Computed values

Ni3Ge (I4/mmm); r²SCAN; interband part of Im ε(ω) at a photon energy of 3 eV 8.2; interband part of Im ε(ω) at a photon energy of 5 eV 8.1
Zr₂AgAu (P4mm); r²SCAN; interband part of Im ε(ω) at a photon energy of 3 eV 13; interband part of Im ε(ω) at a photon energy of 5 eV 8.3
VZn₂ (I4/mmm); r²SCAN; interband part of Im ε(ω) at a photon energy of 3 eV 22; interband part of Im ε(ω) at a photon energy of 5 eV 7.5
Y₄SiS₃ (Pm-3m); r²SCAN; interband part of Im ε(ω) at a photon energy of 3 eV 6.0; interband part of Im ε(ω) at a photon energy of 5 eV 5.4
MgTiNi₂ (P4/mmm); r²SCAN; interband part of Im ε(ω) at a photon energy of 3 eV 15; interband part of Im ε(ω) at a photon energy of 5 eV 6.1
IrCu₂ (P-3m1); r²SCAN; interband part of Im ε(ω) at a photon energy of 0.5 eV 36; interband part of Im ε(ω) at a photon energy of 0.75 eV 40; interband part of Im ε(ω) at a photon energy of 1 eV 34; interband part of Im ε(ω) at a photon energy of 1.25 eV 29; interband part of Im ε(ω) at a photon energy of 1.5 eV 30; interband part of Im ε(ω) at a photon energy of 2 eV 26
SrCaLa2 (R3m); r²SCAN; interband part of Im ε(ω) at a photon energy of 0.5 eV 54; interband part of Im ε(ω) at a photon energy of 0.75 eV 41; interband part of Im ε(ω) at a photon energy of 1 eV 32; interband part of Im ε(ω) at a photon energy of 1.25 eV 24; interband part of Im ε(ω) at a photon energy of 1.5 eV 24; interband part of Im ε(ω) at a photon energy of 2 eV 15
HfNbS₄ (P2/m); r2SCAN+rVV10; interband part of Im ε(ω) at a photon energy of 3 eV 5.1; interband part of Im ε(ω) at a photon energy of 5 eV 8.2